DFT results

Calculations on the reaction chd* → cyclo[CH2CHCHCHCHCH]* + H* on Rh(111) precovered with 6.0 Cl per nm² (1.01 nm² cell, chd: 1,3-cyclohexadiene) with harmonic transition-state theory on optB88-vdW//rev-vdW-DF2 (remark: the same calculation in rev-vdW-DF2 missed its lab check on clean surfaces' barriers; the layer rearranges into a higher form than its reference, and a lower one may exist; any barrier to entering the layer is left out; may be too fast, as any rise to the separated fragments isn't counted) yield a log10 of the reaction probability per collision from the gas (300 °C, if the layer doesn't block it) of 0.0.

With harmonic transition-state theory on r2SCAN+rVV10//rev-vdW-DF2, we obtain for CH₃CH₂I* → CH₃CHI* + H* on Ru(0001) with 0.6 p-cymene molecules per nm² preadsorbed (1.59 nm² cell, cymene: p-cymene) (remark: the same calculation in rev-vdW-DF2 missed its lab check on clean surfaces' barriers; any barrier to entering the layer is left out; only an estimate, as no saddle converged; further bonds break past the saddle) a log10 of the reaction probability per collision from the gas (300 °C, if the layer doesn't block it) of -1.7.

With harmonic transition-state theory on r2SCAN+rVV10//rev-vdW-DF2, we obtain for the reaction Mo(PhEt)2* → Mo(PhEt)* + PhEt* on Mo(110) precovered with 0.6 PhEt per nm² (1.75 nm² cell, PhEt: ethylbenzene) (remark: the same calculation in rev-vdW-DF2 missed its lab check on clean surfaces' barriers; the path may rise further; any barrier to entering the layer is left out; only an estimate, as no saddle converged; may be too fast, as any rise to the separated fragments isn't counted) a log10 of the reaction probability per collision from the gas (300 °C, if the layer doesn't block it) of 0.0.

Calculations on the reaction AlH3(N(CH3)3)* → AlH2(N(CH3)3)* + H* on Ir(111) precovered with 3.1 acac per nm² (1.61 nm² cell, acac: acetylacetonate) with harmonic transition-state theory on RPBE//rev-vdW-DF2 (remark: the layer has a lower arrangement that the search missed; the layer rearranges into a higher form than its reference, and a lower one may exist; the search may have missed a lower arrangement of the layer; any barrier to entering the layer is left out; may be too fast, as any rise to the separated fragments isn't counted) yield a log10 of the reaction probability per collision from the gas (300 °C, if the layer doesn't block it) of 0.0.

With harmonic transition-state theory on RPBE//rev-vdW-DF2, we obtain for the elementary step SiH₃Cl* → SiH₂Cl* + H* on the Si termination of tetragonal WSi₂(112) at 16.9 nm⁻² F precoverage (1.24 nm² cell) (remark: the layer has a lower arrangement that the search missed; the barrier may be too high, as the path starts above the reactants' lowest state; the surface itself rearranges; the layer rearranges into a higher form than its reference, and a lower one may exist; may include a further rebuilding of the surface) a log10 of the reaction probability per collision from the gas (300 °C, if the layer doesn't block it) of -33.6.

Calculations on the reaction Co(CH2CHCH2)(CO)3* → Co(CH2CHCH)(CO)3* + H* on Co/Si-terminated CoSi(100) precovered with 15.4 H per nm² (1.56 nm² cell) with harmonic transition-state theory on r2SCAN+rVV10//rev-vdW-DF2 (remark: the same calculation in rev-vdW-DF2 missed its lab check on clean surfaces' barriers; the slab's lower magnetic state isn't used; may be too fast, as any rise to the separated fragments isn't counted) yield a log10 of the reaction probability per collision from the gas (300 °C, if the layer doesn't block it) of -2.9.